Computed values

CaAu₂GaAl, (100) film, approximately 8 Å thick, with Zn on the outermost Al sites; MS-B86bl; mean density of states in a window of roughly ±0.2 eV centred on E_F: 0.514 states/eV per atom
MgIr₄, (110) film, roughly 13 Å in thickness, a {210} face of the cubic parent, outermost iridium substituted with platinum; HSE06 hybrid DFT; mean density of states in a window of roughly ±0.2 eV centred on E_F: 0.644 states/eV per atom
Hg₆S₂Se₃Te in P-4m2, No. 115, V_Hg (q = 0) defect (site 2 of 3), 24-atom supercell, elemental reference states; HSE06 hybrid DFT (remark: doubtful: it includes the strain energy of another functional's geometry); formation energy E_f: 1.06 eV
Ni₃ZnAl₂(110) surface in P4/mmm, No. 123, thickness t = 4.1 Å; MACE-MPA-0 (machine-learned potential); surface energy γ: 1.57 J m⁻²